Computed values

compound & symmetry & case & functional & result \\
\hline
Zn8S4Se3Te & Pmm2 & neutral Se vacancy (site 1 of 2), 32-atom cell, from the pure elements & PET-MAD-S 1.6 (machine-learned potential) & formation energy 3.74 eV \\
orthorhombic ordered Mg0.5Cd0.5S(010) surface & Pna21 & 4.1 Å thick layer & HSE12 & computed smallest direct gap 4.336 eV \\